Calculated properties

crystal  case  method  remark  isotropic ⁴³Ca hyperfine coupling a [MHz]  anisotropic ⁴³Ca hyperfine constant b (A∥ = a + 2b) [MHz]
Ga1 N1  pair made of calcium substituting for gallium and cadmium substituting for gallium, charge +1, spin 3/2, about C1 symmetry, nucleus: Ca with 4 N at 2.19 to 2.26 Å, part of the defect, 2.26 Å from the atom with the most spin  PBEsol on HSE06 geometries  a state with opposed spins is lower; the ground state is unsure; the isotropic part lacks core polarization  2.27  -1.40